1. Y3BiO4SeS [Amm2, #38]: TPSS mean electron effective mass 0.95 m_e
2. SrNi2Ge2(101) surface [I4/mmm, #139], 11.5 Å thick: r2SCAN+rVV10 work function 4.52 eV
3. CaPbTi2O6 [Pmm2, #25]: SCAN computed band gap 2.76 eV
4. TiWGe2Si2 [F222]: DFT-PBEsol lattice constant a 4.730 Å, lattice constant b 8.358 Å, lattice constant c 8.697 Å
5. HfZrO4(001) surface [P2_1, #4], 10.6 Å thick: DFT-PBE ionization energy 4.24 eV
6. GeSi3(11-20) surface [R3m, #160], film thickness: 15.5 Å, termination: H: r2SCAN+rVV10 ionization energy 4.66 eV
7. YSc4N5(110) surface [I4/m, #87], 15.3 Å thick: DFT-PBE ionization energy 3.86 eV
8. SnSiGe2 [P-4m2, #115]: PET-OMAD-S (machine-learned potential) energy of mixing from SiGe and SnGe in the F-43m structure 38.44 meV/atom
9. In5P2As2Sb(100) surface [I-4m2, #119], 8.6 Å thick: DFT (LDA) mean distance to the nearest neighbour 2.569 Å, distance between the film's outermost nuclei 7.631 Å, shortest distance between two atoms 2.494 Å
10. MgB2Si2 [P2_1/c, #14], neutral Si antisite on the Mg site, pure-element reservoirs, 30-atom supercell: DFT-PBEsol formation energy 0.67 eV
11. Mo3SeS5 [Cm]: SCAN computed smallest direct gap 1.030 eV
12. ScNbO4 [Cmc21]: DFT-PBE density 4.278 g/cm³, mean distance to the nearest neighbour 1.943 Å, lattice constant a 3.698 Å, lattice constant b 16.15 Å, lattice constant c 5.248 Å, mean distance from Nb to its 6 nearest neighbours 2.015 Å